{"formula": "bare Ru(0001) against SiOCH (modelled by methylated amorphous SiO2 with 2.8 Si-CH3 and 1.4 OH per nm²)", "case": "initial uptake of tricarbonyl(trimethylenemethane)ruthenium after the inhibitor C6H6 (100 Pa; a full layer wherever it stays), precursor at 10 Pa", "xc": "transition-state theory on rev-vdW-DF2//r2SCAN+rVV10 (no better than guessing on published processes)", "remark": "this method missed its lab check on sticking probabilities; first steps on ideal surfaces, not a film's selectivity; one patch of a glass that a learned potential made; the slab may have a lower form; this approach missed its lab check on selectivity; uptake on Ru(0001) is rough; uptake on SiOCH may be too low", "log10 of the uptake selectivity for Ru(0001) over SiOCH (ratio of rates) at 150 °C": -4.7}